DFT results

Ba2Rh4Ge2AsP (space group Amm2) was studied in GGA-PBEsol, where its density of states N(E) averaged over approximately E_F ± 0.4 eV equals 0.472 states/eV per atom, its G_H equals 45.62 GPa, its VRH Young's modulus equals 115.4 GPa, its largest normal-mode wavenumber at the simulation cell's Brillouin-zone center equals 354.0 cm^-1, its alloy formation enthalpy from the I4mm parent compounds BaRh2GeP and BaRh2GeAs equals 1.843 meV/atom and its Poisson's ratio from the Hill-averaged bulk and shear moduli equals 0.265. Within GGA-PBEsol, PdPt5Cu2 (space group No. 139) (remark: doubtful) is found to have a density of states N(E) averaged over approximately E_F ± 0.4 eV of 0.876 states/eV per atom. Within GGA-PBEsol, Co2RuAl2 (space group No. 12) is found to have a density of states N(E) averaged over approximately E_F ± 0.4 eV of 0.868 states/eV per atom, a spin polarisation in the vicinity of the Fermi level of -35.72 %, a largest normal-mode wavenumber at the simulation cell's Brillouin-zone center of 415.5 cm^-1 and a maximum site-projected spin moment of 1.344 μB. SrTaP2O8 (space group No. 12) ((001) in-plane biaxial strain of +1%) was studied in GGA-PBEsol, where its density of states N(E) averaged over approximately E_F ± 0.4 eV equals 0.414 states/eV per atom, its ΔE vs. the undeformed cell equals 0.719 meV/atom and its mean in-plane normal stress in the tension-positive convention equals 0.859 GPa. Within GGA-PBEsol, Sb2Se5 (space group No. 15) is found to have a density of states N(E) averaged over approximately E_F ± 0.4 eV of 0.387 states/eV per atom. ZrTiSe2S2 (space group No. 10) was studied in rVV10, where its density of states N(E) averaged over approximately E_F ± 0.4 eV equals 0.236 states/eV per atom and its largest normal-mode wavenumber at the simulation cell's Brillouin-zone center equals 314.8 cm^-1. MoWC2 (space group No. 2) was studied in GGA-PBEsol, where its density of states N(E) averaged over approximately E_F ± 0.4 eV equals 0.454 states/eV per atom, its largest normal-mode wavenumber at the simulation cell's Brillouin-zone center equals 662.8 cm^-1 and its alloy formation enthalpy from the Cmcm parent compounds WC and MoC equals -5.419 meV/atom. Ca8Cu3Ag (space group No. 89) was studied in r²SCAN (remark: doubtful), where its density of states N(E) averaged over approximately E_F ± 0.4 eV equals 0.738 states/eV per atom. Fe6Co3SiGe2 (space group C2/m) was studied in r²SCAN, where its density of states N(E) averaged over approximately E_F ± 0.4 eV equals 0.670 states/eV per atom, its spin polarisation in the vicinity of the Fermi level equals -42.23 %, its largest normal-mode wavenumber at the simulation cell's Brillouin-zone center equals 346.6 cm^-1, its maximum site-projected spin moment equals 2.856 μB and its alloy formation enthalpy from the P4/mmm parent compounds Fe2CoGe and Fe2CoSi equals 4.996 meV/atom. Hf2Zr2GeSi (space group No. 5) was studied in r²SCAN, where its density of states N(E) averaged over approximately E_F ± 0.4 eV equals 0.468 states/eV per atom, its largest normal-mode wavenumber at the simulation cell's Brillouin-zone center equals 330.0 cm^-1 and its alloy formation enthalpy from the I422 parent compounds Hf4GeSi and Zr4GeSi equals 3.761 meV/atom. Within GGA-PBEsol, NiPd4Bi (space group No. 12) is found to have a density of states N(E) averaged over approximately E_F ± 0.4 eV of 0.996 states/eV per atom and a largest normal-mode wavenumber at the simulation cell's Brillouin-zone center of 210.9 cm^-1. Within DFT-LDA, Ca2Au2AsP (space group No. 8) is found to have a density of states N(E) averaged over approximately E_F ± 0.4 eV of 0.252 states/eV per atom and an alloy formation enthalpy from the P-6m2 parent compounds CaAuAs and CaAuP of -2.029 meV/atom.